{"compound": "Li5NI2", "space_group": "Immm", "system": "on the lattice of Li5NBr2", "method": "TASK", "conduction-band effective mass [m_0]": 0.39}
{"compound": "Cs2AgBiBr6", "space_group": "Fm-3m, No. 225", "method": "DFT (PBEsol)", "conduction-band effective mass [m_0]": 0.28}